Computed values

tetragonal GeO₂ (space group I4₁/amd), (001) surface, film thickness 4.6 Å by GGA-PBEsol => average nearest-neighbor distance 1.908 Å, vertical distance between the film's topmost and bottommost nuclei 3.277 Å, shortest interatomic contact 1.895 Å
Co₅Fe₂, film with its surfaces parallel to the (100) planes, around 8 Å thick, {310} surface in the parent cubic setting by RPBE => density of states within about 0.2 eV of the Fermi energy 1.186 states/eV per atom, spin polarisation near the Fermi level -72.93 %, largest single-site spin moment (m_max) 2.998 μB
trigonal AlGa₅As₆ (space group P3m1) by GGA-PBEsol => length of lattice vector a 4.009 Å, unit cell dimension c 19.83 Å
rhombohedral SnPbSSe (space group R3m), (11-20) surface, film thickness 8.4 Å by HSE06@PBE => calculated minimum direct energy gap 1.532 eV
chalcopyrite GaCuS₂, (110) surface, film thickness 7.6 Å by HSEsol => calculated minimum direct energy gap 2.494 eV; vs observed: bulk GaCuS2 (chalcopyrite, I-42d): band gap = 2.4 eV (direct)
hexagonal LaCl₃ (space group P6₃/m), (10-10) surface, film thickness 13.2 Å by GGA-PBE => E_vac − E_VBM 7.7 eV
cubic Fe (space group Im-3m), (001) surface, film thickness 13.8 Å by LDA => density of states within about 0.2 eV of the Fermi energy 1.299 states/eV per atom, largest single-site spin moment (m_max) 2.495 μB
trigonal Fe₈Zr₂TaHf (space group P3m1) by RPBE (remark: doubtful: it includes the strain energy of another functional's geometry) => energy relative to the composition-weighted average of HfZrFe₄ and TaZrFe₄ in their P-6m2 forms 2.679 meV atom⁻¹